1. substitutional Cl at the O site in low-density amorphous InGaZnO4 (ρ = 5.53 g/cm³), EF = E_CBM, μ referenced to ½Cl2 and ½O2: r²SCAN (remark: a learned potential made the glass; not checked against measurements; some of its traps are shallow in r2SCAN, and may ionise in a larger cell) standard deviation over sites of the formation energy (charge -1) 0.68 eV
2. O-vacancy defect in an a-In-Zn-O film composition of In:Zn = 1:1 (atomic), EF = E_CBM, μ = ½E(O2): r²SCAN (remark: a learned potential made the glass; not checked against measurements) standard deviation over sites of the formation energy (charge +2) 0.59 eV
3. N on O's site in amorphous In-Ga oxide (In:Ga = 1:1), Fermi level at the conduction band minimum, against ½N2 and ½O2: HSE (remark: a learned potential made the glass; not checked against measurements, and a related check on crystals missed) standard deviation over sites of the formation energy (charge +1) 0.59 eV, standard deviation over sites of the formation energy (charge -1) 0.34 eV
4. H_O (one H on an O site) in amorphous In2O3, EF = E_CBM, μ referenced to ½O2 and ½H2: HISS (remark: a learned potential made the glass; not checked against measurements) standard deviation over sites of the formation energy (charge +1) 0.36 eV
5. O-vacancy defect in an a-In-Zn-O film composition of In:Zn = 1:3 (atomic), EF = E_CBM, μ = ½E(O2): DD-PBE0 (remark: a learned potential made the glass; not checked against measurements) standard deviation over sites of the formation energy (charge +2) 0.63 eV
6. H interstitial in 1:1:4 (In:Ga:Zn) amorphous In-Ga-Zn oxide, EF = E_CBM, μ = ½E(H2): DD-PBE0 (remark: a learned potential made the glass; not checked against measurements) standard deviation over sites of the formation energy (charge +1) 0.23 eV, standard deviation over sites of the formation energy (charge -1, counting only the hydride at -1) 0.32 eV
7. Cl on O's site in amorphous In-Ga-Zn oxide (In:Ga:Zn = 4:1:1), Fermi level at the conduction band minimum, against ½Cl2 and ½O2: HISS (remark: a learned potential made the glass; not checked against measurements; some sites trap no further electrons) standard deviation over sites of the formation energy (charge +1) 0.52 eV